Calculated properties

| compound | case | method | remark | defect-induced initial-state Si 2p CLS of a single atom at 4.2 Å from the centre of the defect [eV] |
|---|---|---|---|---|
| SiO2/Si(001) interface | O vacancy (charge 0; 0.5 Å into the amorphous SiO2 from the interface; nearest its centre are Si at 1.3 Å, Si at 1.4 Å and O at 2.4 Å) in a stack | PBEsol on HSE06 geometries | atoms' shifts narrowly missed their lab check; one small model of the interface | 0.04 |